Q: What does SevenNet-l3i5 (machine-learned potential) give for monoclinic Ir3Ni7 (C2/m)?
A: The volume is 11.9 Å³/atom.

Task: estimate the GGA-PBEsol result for boron replacing germanium (BGe) in gamma-magnesium orthogermanate (1 in 8).
Answer: net spin moment of the cell 0.999 μB and largest spin moment on one atom 0.171 μB